- O-deficient site (V_O) with 2 H added, close to the a-HfO2/a-InGa3Zn2O8 interface, 1.4 angstroms inside the InGa3Zn2O8 (amorphous) from interface 1: hybrid DFT (HSE06) (remark: one site in one model; one charge is only metastable; the passivant doesn't stay bonded at the defect; includes a wider rearrangement of the stack; this method missed its lab check) transition level above valence band of amorphous InGa3Zn2O8 (+4/+3) 5.45 eV, transition level above valence band of amorphous InGa3Zn2O8 (+2/+1) 5.68 eV, transition level above valence band of amorphous InGa3Zn2O8 (+2/0) 4.04 eV
- O vacancy with 2 neighboring O replaced by 2 N, near the a-Al2O3/a-InGa3Zn2O8 interface, 0.7 angstroms inside the Al2O3 (amorphous) from interface 1: TASK (remark: one site in one model; the glass itself may hold the carrier; includes a wider rearrangement of the stack; the same calculation in HSE06 missed its lab check) transition level above valence band of amorphous InGa3Zn2O8 (+4/+3) 0.34 eV, transition level above valence band of amorphous InGa3Zn2O8 (+2/0) 0.77 eV